r²SCAN run on CdGePSb (space group Pc), P1 order with 50% unlike pairs finished: volume = 27 Å³/atom
r²SCAN run on yttrium orthosilicate (space group Pnma) finished: density = 3.973 g/cm³, mean distance to the nearest neighbour = 1.823 Å, lattice constant a = 8.824 Å, lattice constant b = 6.797 Å, lattice constant c = 7.969 Å, mean distance from the Y site to its first shell of neighbours = 2.240 Å [experiment: Y2SiO5 (phase not stated): density 4.44 g/cm³]
MACE-MPA-0 (machine-learned potential) run on ZrCuSiP (space group P4/nmm) finished: volume = 15 Å³/atom
HSE06 run on Cu2ZnSnS4 (space group Ama2) finished: density of states within about 0.4 eV of the Fermi level = 0.130 states/eV per atom
HSE06+D3 run on C7H6ClN3O4S2 (space group P1), +0.5% biaxial strain in the (001) plane finished: computed smallest direct gap = 4.628 eV
RPA@r2SCAN run on SbScO3 (space group R3m) finished: formation energy = -2.6 eV/atom
MACE-MPA-0 (machine-learned potential) run on RbCdSbCl6 (space group P312) finished: volume = 35 Å³/atom
PBEsol run on Sc4TiCd5 intermetallic (space group P4/mmm), +1% biaxial strain in the (110) plane finished: computed band gap = 0.0 eV
DD-RSH-CAM run on monoclinic benzene (C6H6) finished: computed smallest direct gap = 7.298 eV
SOGGA run on Ti3Ni13 intermetallic (space group P-6m2) finished: magnetic moment = 0.1 μB/atom
HSE06 run on sodium molybdenum indium fluoride NaMoIn2F6 (space group Fm-3m) finished: density = 4.674 g/cm³, mean distance to the nearest neighbour = 2.284 Å, lattice constant a = 8.695 Å, mean distance from the In site to its 12 nearest neighbours = 3.076 Å
LDA run on PbFBr, 2D sheet, on the lattice of PbFI finished: hole mass (harmonic mean over directions) = 0.893 m_e
HSE12s run on InAl3N2P2 (space group P3m1) finished: computed smallest direct gap = 0.404 eV
HSE06 run on magnesium mercury zinc telluride MgHg2ZnTe4 (space group Pmm2), -3% uniaxial strain along [001], other dimensions held finished: computed band gap = 1.3 eV
PBEsol run on lithium tetraselenophosphate (space group Pmn2_1), -1.6% biaxial strain in the (010) plane (remark: doubtful) finished: electron effective mass = 0.61 m_e
LAK run on niobium diselenide (space group Pa-3) (remark: doubtful: it includes the strain energy of another functional's geometry) finished: energy relative to the trigonal prismatic (2H) structure = 465.2 meV/atom